First-principles data

When Au single atom + V_Se(top) in free-standing GaSe monolayer is calculated with r2SCAN+rVV10 (remark: not checked against measurements; the highest hop lies on one face, not in the crossing), the crossing barrier from the upper face to the lower face, with the landed adatom as initial state is 3.01 eV and the energy barrier for penetration through the sheet from below, measured from the landing site is 0.21 eV.

When one Fe atom on defect-free freestanding single-layer GaS is calculated with rev-vdW-DF2 on r2SCAN+rVV10 geometries (remark: not checked against measurements; a trap on the path costs more to leave), the E_b for penetration through the sheet, from the landing site is 0.04 eV.

We ran RPBE on r2SCAN+rVV10 geometries on single Nb adatom on a free-standing pristine 1H-WS2 monolayer (remark: not checked against measurements; a trap on the path costs more to leave; assumes that the spin changes freely) and found that its E_b for penetration through the sheet, from the landing site is 3.34 eV.

We ran RPBE on r2SCAN+rVV10 geometries on one Ag atom on free-standing graphene with a single C vacancy under 6% biaxial tensile strain (remark: not checked against measurements; leaving the opening costs more) and found that its E_b for penetration through the sheet, from the landing site is 1.48 eV.

When one Pd atom on free-standing monolayer 1H-MoS2 with one S vacancy in the upper face, at 2% biaxial tension is calculated with r2SCAN+rVV10 (remark: not checked against measurements), the crossing barrier from the upper face to the lower face, with the landed adatom as initial state is 4.96 eV and the energy barrier for penetration through the sheet from below, measured from the landing site is 2.99 eV.

We ran RPBE on r2SCAN+rVV10 geometries on Cu on pristine free-standing 1L h-BN (single atom) (remark: not checked against measurements) and found that its E_b for penetration through the sheet, from the landing site is 6.30 eV.

We ran HSE06+rVV10 on r2SCAN+rVV10 geometries on single Ag adatom on a free-standing pristine 1H-WSe2 monolayer (remark: not checked against measurements) and found that its E_b for penetration through the sheet, from the landing site is 4.52 eV.

We ran HSE06+rVV10 on r2SCAN+rVV10 geometries on one Cu atom on free-standing graphene with a N-substituted C monovacancy (3 N atoms replacing the rim atoms) (remark: not checked against measurements; leaving the opening costs more) and found that its E_b for penetration through the sheet, from the landing site is 1.27 eV.

We ran RPBE on r2SCAN+rVV10 geometries on one Bi atom on free-standing monolayer 1H-WS2 with one W vacancy (remark: not checked against measurements; a trap on the path costs more to leave; leaving the opening costs more) and found that its E_b for penetration through the sheet, from the landing site is 1.59 eV.

We ran RPBE on r2SCAN+rVV10 geometries on one Na atom on free-standing monolayer h-BN with a single N vacancy (remark: not checked against measurements) and found that its crossing barrier from the upper face to the lower face, with the landed adatom as initial state is 4.81 eV and its energy barrier for penetration through the sheet from below, measured from the landing site is 4.82 eV.

We ran RPBE on r2SCAN+rVV10 geometries on Au on pristine free-standing 1L h-BN (single atom) (remark: not checked against measurements) and found that its E_b for penetration through the sheet, from the landing site is 7.68 eV.

When Re on pristine free-standing 1L h-BN (single atom) is calculated with HSE06+rVV10 on r2SCAN+rVV10 geometries (remark: not checked against measurements; assumes that the spin changes freely), the E_b for penetration through the sheet, from the landing site is 5.34 eV.

We ran r2SCAN+rVV10 on Ti single atom + V_Se(top) in free-standing GaSe monolayer (remark: not checked against measurements; may not be converged; a trap on the path costs more to leave; from below, a trap on the path costs more to leave; leaving the opening costs more) and found that its crossing barrier from the upper face to the lower face, with the landed adatom as initial state is 1.26 eV and its energy barrier for penetration through the sheet from below, measured from the landing site is 0.12 eV.

We ran r2SCAN+rVV10 on one Ni atom on free-standing graphene with a single C vacancy under 4% biaxial tensile strain (remark: not checked against measurements; leaving the opening costs more) and found that its E_b for penetration through the sheet, from the landing site is 1.10 eV.

We ran HSE06+rVV10 on r2SCAN+rVV10 geometries on one Rh atom on free-standing graphene with a six-atom hole (one ring) whose 6 rim atoms each carry one H (remark: not checked against measurements) and found that its E_b for penetration through the sheet, from the landing site is 1.08 eV.

We ran RPBE on r2SCAN+rVV10 geometries on isolated Sc atom on a suspended pristine 1T-ZrS2 monolayer (remark: not checked against measurements; assumes that the spin changes freely) and found that its E_b for penetration through the sheet, from the landing site is 2.53 eV.

When single Rh atom on freestanding h-BN monolayer with a 21.8° tilt grain boundary of pentagon-heptagon (5-7) pairs containing B-B bonds is calculated with r2SCAN+rVV10 (remark: not checked against measurements), the crossing barrier from the upper face to the lower face, with the landed adatom as initial state is 3.21 eV and the energy barrier for penetration through the sheet from below, measured from the landing site is 2.65 eV.

When single Hf atom on freestanding 1H-TaS2 monolayer with one S vacancy in the top S layer is calculated with RPBE on rev-vdW-DF2 geometries (remark: not checked against measurements), the crossing barrier from the upper face to the lower face, with the landed adatom as initial state is 2.13 eV and the energy barrier for penetration through the sheet from below, measured from the landing site is 1.87 eV.

We ran HSE06+rVV10 on r2SCAN+rVV10 geometries on one Co atom on free-standing monolayer 1T-SnS2 with two S vacancies, one in each face and as close as they can be (remark: not checked against measurements) and found that its E_b for penetration through the sheet, from the landing site is 1.25 eV.

When one Cu atom on free-standing monolayer 1H-MoSe2 with two neighbouring empty Se columns is calculated with RPBE on r2SCAN+rVV10 geometries (remark: not checked against measurements; leaving the opening costs more), the E_b for penetration through the sheet, from the landing site is 1.33 eV.

When a lone Sb atom on free-standing trigonal-prismatic (1H) monolayer MoS2 with two O replacing the stacked S pair of one column is calculated with r2SCAN+rVV10 (remark: not checked against measurements; the saddle is unconfirmed; assumes that the spin changes freely), the E_b for penetration through the sheet, from the landing site is 6.10 eV.

We ran RPBE on r2SCAN+rVV10 geometries on Bi/1T-SnS2 monolayer with one upper-face S monovacancy (one Bi atom, no substrate) (remark: not checked against measurements; may not be converged; from below, a trap on the path costs more to leave) and found that its crossing barrier from the upper face to the lower face, with the landed adatom as initial state is 2.04 eV and its energy barrier for penetration through the sheet from below, measured from the landing site is 2.14 eV.

We ran r2SCAN+rVV10 on one K atom on suspended single-layer 1H-WSe2 with one O substituting for Se on the upper side (remark: not checked against measurements) and found that its crossing barrier from the upper face to the lower face, with the landed adatom as initial state is 8.09 eV and its energy barrier for penetration through the sheet from below, measured from the landing site is 7.48 eV.

When one W atom on suspended single-layer 1H-MoS2 containing one Mo vacancy is calculated with r2SCAN+rVV10 (remark: not checked against measurements; the atom falls into the opening, which then holds it; leaving the opening costs more), the E_b for penetration through the sheet, from the landing site is 0.00 eV.